HSE06 ΔSCF on r2SCAN+rVV10 geometries run on hydroxylated m-ZrO₂(1̄11) slab with 4.5 bridge-bonded OH per nm² of surface, surface Zr atom (bonded to 6 O, and to O of the adsorbate; 1.6 Å below the adsorbate-free surface's top heavy atom) beside intact adsorbed CO2, areal coverage of 0.75 per square nanometer (remark: its lab check passed, but had no case like this; its calibration, in a metal, may not carry over; a bond of the surface opens; less sure for a transition metal in a compound) finished: core-level Zr 3d5/2 binding energy (from the vacuum level of the adsorbate-free surface, calibrated to one measured line) = 186.21 eV